First-principles data

Formula; Space group; System; Method; Interatomic distance d_C–O from the defect C, averaged over 2 adjacent O atoms [Å]; Interatomic distance d_Al–O from the defect Al, averaged over 3 adjacent O atoms [Å]
ordered Hf0.5Zr0.5O2; Pc; Al(Hf)-C(O) pair, polar orthorhombic phase, alternating Hf and Zr (001) planes, +3 charge state, 3-fold coordinated O site, C1 symmetry; HSE06 at r2SCAN's lattice; 1.287; 1.832